Experimentally, unstrained AgCl (Fm-3m) has an electron mass of 0.431 m_e (polaron mass, low temperature, cyclotron resonance). We ran GFN1-xTB (tight binding) on B1 AgCl (uniaxial strain ∥ [110]: +0.75%) and found that its mean electron mass is 0.74 electron masses. We ran r2SCAN on trigonal YLuO3 (space group P3m1, No. 156) and found that its mean electron mass is 0.81 electron masses. When tetragonal CsPbClBr2 (space group P4/mmm, No. 123) (uniaxial strain ∥ [100]: -4.5%) is calculated with LDA, the mean electron mass is 0.15 electron masses. When a sheet of In2GaSe3 is calculated with WC, the mean electron mass is 0.17 electron masses. Experimentally, CdF2 (Fm-3m) has an electron mass of 0.4 m_e. When cubic CdF2 is calculated with rev-vdW-DF2, the mean electron mass is 0.37 electron masses. We ran PBEsol on rhombohedral Rb2ZnSeSO6 (space group R-3m, No. 166) and found that its mean electron mass is 0.58 electron masses. We ran r²SCAN+D3(BJ) on CuC5N3H4S (space group P21) (+1% biaxial strain in the (001) plane, other dimensions held) (remark: doubtful: the k-points may have missed a band edge, or a crossing of bands) and found that its mean electron mass is 6.44 electron masses. We ran PBE on BaCaRe2H18 (space group P-3m1) (+3.6% uniaxial strain along [0001]) and found that its mean electron mass is 1.56 electron masses. We ran PBEsol on rhombohedral GeSi5C5Sn (space group R3, No. 146) (under biaxial strain of -2% in the (0001) plane) (remark: doubtful) and found that its mean electron mass is 0.38 electron masses. When demicheleite-(I) (BiSI) (uniaxial strain ∥ [100]: -3%) is calculated with r²SCAN+rVV10, the mean electron mass is 0.36 electron masses. We ran PBE on rhombohedral ordered Sn1.5Ge1.5N4 (space group R-3m, No. 166) (remark: doubtful: the gap is so narrow that the bands may be inverted) and found that its mean electron mass is 0.11 electron masses. We ran r²SCAN+D3(BJ) on orthorhombic AgBiSCl2 (space group Cmcm, No. 63) and found that its mean electron mass is 0.38 electron masses.